{"formula": "Gd-doped antipolar orthorhombic Pbca ZrO2 with 12.5% Gd on the cation sites and 3.12% charge-compensating O vacancies on the O sites", "case": "epitaxially strained to the (001) plane of the polar phase at -2% biaxial strain, in its own lowest-energy orientation, single Zr28Gd4O62 SQS", "xc": "r2SCAN+rVV10", "cell volume normalized per cation site [Å3]": 34.49, "σ_∥ (mean in-plane stress, tensile positive) [GPa]": -1.5}
{"formula": "Ca/Hf co-substituted AlN in the layered hexagonal phase, kept flat, with cation-site fractions of 16.7% and 16.7%, respectively", "case": "epitaxially strained to the (0001) plane of the wurtzite phase at 0% biaxial strain, single Al32Ca8Hf8N48 SQS", "xc": "r2SCAN+rVV10", "cell volume normalized per cation site [Å3]": 21.88, "axial ratio": 1.408, "σ_∥ (mean in-plane stress, tensile positive) [GPa]": -23.0}
{"formula": "polar Pca2₁ phase of Hf0.5Zr0.5O2 doped with C on 1.56% of anion sites and compensated by vacancies on 1.56% of O sites", "case": "stress-free, Hf16Zr16CO62 SQS supercell, one configuration", "xc": "r2SCAN+rVV10", "cell volume normalized per cation site [Å3]": 33.63, "mean polar off-site displacement of the anion sublattice from fluorite [Å]": 0.252}
{"formula": "Zn/Ge co-substituted GaN in the layered hexagonal phase, kept flat, with cation-site fractions of 4.17% and 4.17%, respectively", "case": "stress-free, Ga44Zn2Ge2N48 SQS supercell, one configuration", "xc": "r2SCAN+rVV10", "cell volume normalized per cation site [Å3]": 22.21, "axial ratio": 1.427}